zinc-blende SiC, cobalt-for-silicon substitution (Co_Si), 3C polytype, charge 0, spin 1/2, about Cs symmetry, nucleus: Si with 4 C at 1.88 to 1.90 Å, 3.08 Å from the atom with the most spin, mean of 2 alike, the lower in isotropic coupling's size of 2 such by PBEsol on HSE06 geometries (remark: another electronic state than HSE06's; the isotropic part lacks core polarization) → Si-29 contact hyperfine constant -1.52 MHz, anisotropic part b of the silicon-29 hyperfine interaction (where A∥ = a + 2b) 0.02 MHz
beta-Si3N4, silicon on the nitrogen site next to silicon on the nitrogen site (Si_N–Si_N), charge -1, spin 1/2, on the N site with 3 Si at a mean 1.73 Å and the N site with 3 Si at a mean 1.73 Å, about C1 symmetry, nucleus: Si with 4 N at 1.70 to 1.77 Å, 2.99 Å from the atom with the most spin by DD-PBE0 on HSE06 geometries (remark: this charge is never the stable one; the isotropic part lacks core polarization) → Si-29 contact hyperfine constant -48.1 MHz, anisotropic part b of the silicon-29 hyperfine interaction (where A∥ = a + 2b) -2.76 MHz
α-quartz SiO2 (P3221), S on O's site next to interstitial O, charge -1, spin 1/2, about C1 symmetry, nucleus: Si with 4 O at 1.64 to 1.77 Å and 1 S at 2.09 Å, 2.09 Å from the atom with the most spin by PBEsol on HSE06 geometries (remark: this charge is never the stable one; the isotropic part lacks core polarization) → Si-29 contact hyperfine constant 14.1 MHz, anisotropic part b of the silicon-29 hyperfine interaction (where A∥ = a + 2b) -0.90 MHz
Si, substitutional platinum atom next to the lithium interstitial (Pt_Si–Li_i), charge 0, spin 1/2, about C1 symmetry, nucleus: Si with 4 Si at 2.35 to 2.36 Å, 5.96 Å from the atom with the most spin, mean of 2 alike by PBEsol on HSE06 geometries (remark: the ground state is unsure; the isotropic part lacks core polarization) → Si-29 contact hyperfine constant -29.6 MHz, anisotropic part b of the silicon-29 hyperfine interaction (where A∥ = a + 2b) -3.73 MHz
hafnon (HfSiO4), zinc-for-hafnium substitution (Zn_Hf), charge -1, spin 1/2, about Cs symmetry, nucleus: Si with 4 O at 1.57 to 1.67 Å, 1.67 Å from the atom with the most spin by DD-PBE0 on HSE06 geometries (remark: this charge is never the stable one; the isotropic part lacks core polarization) → Si-29 contact hyperfine constant 28.5 MHz, anisotropic part b of the silicon-29 hyperfine interaction (where A∥ = a + 2b) -0.81 MHz